Calculations on a Ba dopant on a Hf site paired with a Ba dopant on a Hf site (BaHf–BaHf) in monoclinic hafnium dioxide (P21/c, No. 14) (charge -1, spin 1/2, about C1 symmetry, nucleus: Ba with 10 O at 2.32 to 3.31 Å, part of the defect, 2.45 Å from the atom with the most spin) with HSE06 (remark: this charge is never the stable one; the isotropic part lacks core polarization) yield a principal ¹³⁷Ba hyperfine value (smallest in size) of 39.0 MHz, a principal ¹³⁷Ba hyperfine value (middle in size) of 39.5 MHz and a principal ¹³⁷Ba hyperfine value (largest in size) of 108 MHz.